Computed values

According to r²SCAN, Ba2TbRuO6 (space group Fm-3m) (remark: 4f levels left out) has an energy above hull of 0.0 meV/atom, a density of 7.13 g/cm³ and a net moment without 4f moments of 0.00 μB per formula unit.

At the r²SCAN level, Zn3PtY4 (space group P4/mmm, no. 123) shows a formation energy of -0.62 eV per atom.

According to r²SCAN, Sn2CuRh2 (space group Pmma, no. 51) has a bulk modulus of 156 GPa.

At the r²SCAN level, Sc5Mg4Zr (space group P4/mmm) shows a mean Bader charge (Sc) of 0.90 e, a mean Bader charge (Mg) of -0.77 e and a mean Bader charge (Zr) of -1.42 e.

According to r²SCAN, MgCoP (space group P4/nmm) has a magnetic moment of 0.00 μB per atom.

At the r²SCAN level, the 189Os Mössbauer spectrum of Sm3OsO7 (space group Cmcm) shows an isomer shift against a source of ¹⁸⁹Ir (Os) of -0.10 mm/s.

According to r²SCAN, Bi2GaAu7 (space group P-4m2, no. 115) has a computed band gap with spin-orbit coupling of 0.00 eV.

According to r²SCAN, GaPd3Mn2 (space group Cmmm, no. 65) has a formation energy of -0.56 eV per atom.

At the r²SCAN level, NiFe3 (space group Pm-3n, no. 223) shows a nearest neighbours (Fe–Fe) of 2.27 Å and a nearest neighbours (Fe–Ni) of 2.54 Å.

At the r²SCAN level, T′-phase CuLa2O4 shows a distance to the next valence band of its spin of 0.25 eV.

According to r2SCAN+rVV10, YTeO6N (space group Cmce, no. 64) has an electron mass (along c) of 7.4 m_e, an electron mass (along a) of 12 m_e and an electron mass (along b) of 15 m_e.

According to r2SCAN+U, FeRuO4 (space group I41md) has an electron effective mass of 2.40 electron masses.

According to r2SCAN+rVV10, C16H13FO3S (space group P-1, no. 2) has an electron effective mass of 10.00 electron masses.

At the r²SCAN level, CuPt6Mn (space group P4/mmm, no. 123) shows a sizes of spin moments (with spin-orbit coupling, Mn) of 4.02 μB.

According to r²SCAN, CaAlSi (space group I41md) has a mean Bader charge (Ca) of 1.36 e, a mean Bader charge (Al) of 1.15 e and a mean Bader charge (Si) of -2.51 e.

According to r²SCAN, GaPd8Sb2 (space group C2/m, no. 12) has a unscreened plasma energy of free electrons of 4.52 eV, a least unscreened plasma energy over polarisations of 3.72 eV, a lowest plasmon of 13.13 eV, a plasmonic quality −ε1/ε2 at 633 nm of 0.30, a sunlight absorbed by an opaque piece of 38 % and a daylight through a 10 nm film of 28 %.

According to r²SCAN, InPd14Te (space group P4/mmm, no. 123) has an electrons per atom (filled shells, Pd 4d) of 9.3, a band centre from the Fermi level (filled shells, Pd 4d) of -2.48 eV, an electrons per atom (filled shells, In 5s) of 1.1, a band centre from the Fermi level (filled shells, In 5s) of -6.45 eV, an electrons per atom (filled shells, In 5p) of 1.9 and a band centre from the Fermi level (filled shells, In 5p) of -3.73 eV.

According to r²SCAN, PdZnAl4 (space group I41/amd) has a volume of 17.1 Å³ per atom.

At the r²SCAN level, Zr2ScSb2 (space group P4/mbm, no. 127) shows a computed band gap of 0.00 eV.

According to r2SCAN+U, Mn2O3 (space group R-3) has a computed least direct gap of 1.42 eV. Experiment gives Mn2O3 (ζ, perovskite, P-1) a band gap of 0.45 eV (direct).

At the r2SCAN+U+rVV10 level, Cu2BiCl6 (space group C2, no. 5) shows a mean Bader basin volume (Bi) of 20.5 Å³, a mean Bader basin volume (Cu) of 13.9 Å³ and a mean Bader basin volume (Cl) of 28.8 Å³.

According to HSE06, Hg9As4O16 (space group R3c, no. 161) has a computed band gap of 3.07 eV.

At the r2SCAN+U level, Na2FeU2(C2O4)6·4H2O (space group P-1, no. 2) shows an electron density of states mass of 13 m_e, an effective density of conduction states at 300 K of 1.2e+21 per cm³, a distance to the next conduction band of its spin of 0.00 eV, a distance to the conduction bottom of the other spin of 0.82 eV, a hole density of states mass of 13 m_e and an effective density of valence states at 300 K of 1.2e+21 per cm³.

At the r²SCAN level, Ir3RhMn (space group Cm, no. 8) shows a nearest neighbours (Ir–Ir) of 2.67 Å, a nearest neighbours (Mn–Ir) of 2.67 Å, a nearest neighbours (Mn–Rh) of 2.69 Å and a nearest neighbours (Rh–Ir) of 2.70 Å.